First-principles data

Cs16TlAg8Bi7Br48 in Fm-3m by HSEsol → heat of formation -1.23 eV/atom
indium niobium molybdenum oxide (InNbMoO7) in P21/m, No. 11 by r2SCAN+rVV10 → heat of formation -2.27 eV/atom
calcium palladium carbide (Ca3Pd2C12) in R-3m, No. 166 by r2SCAN → heat of formation -0.18 eV/atom
titanium tin fluoride (TiSn3F12) in P-1, No. 2 by r2SCAN → heat of formation -2.90 eV/atom
vanadium tungsten cobalt boride (VW2CoB3) in Cmcm, No. 63 by r2SCAN → heat of formation -0.56 eV/atom
iridium gallium germanide (IrGaGe) in F-43m, No. 216 by r2SCAN → heat of formation -0.30 eV/atom
Mg3Al2Si3O12 garnet by r2SCAN → heat of formation -3.12 eV/atom [experiment: formation enthalpy = -3.2604 eV/atom (pyrope, 298 K)]
ordered Mg0.2Zn0.8Se in Imm2, No. 44 by HSEsol → heat of formation -0.95 eV/atom
scandium vanadium carbide (ScVC) in C2/m, No. 12 by r2SCAN → heat of formation -0.48 eV/atom
OsIn2Ga intermetallic in P42/mnm, No. 136 by r2SCAN+rVV10 → heat of formation -0.13 eV/atom
K3PO4 in Pnma by r2SCAN → heat of formation -2.39 eV/atom [experiment: formation enthalpy = -1950.2 kJ/mol, or -2.5266 eV/atom (298.15 K)]
AsSe2 in C2/m, No. 12 by r2SCAN+rVV10 → heat of formation -0.08 eV/atom
yttrium tungsten oxide (Y6WO12) in R-3, No. 148 by r2SCAN → heat of formation -3.63 eV/atom [experiment: formation enthalpy = -6694 kJ/mol]
silver tantalum oxide (Ag2Ta4O11) in R-3c, No. 167 by r2SCAN+rVV10 → heat of formation -2.64 eV/atom
V4P3S in P63/mmc, No. 194 by r2SCAN → heat of formation -0.97 eV/atom
calcium scandium indium telluride (CaSc7In8Te16) in C2/m, No. 12 by r2SCAN → heat of formation -1.01 eV/atom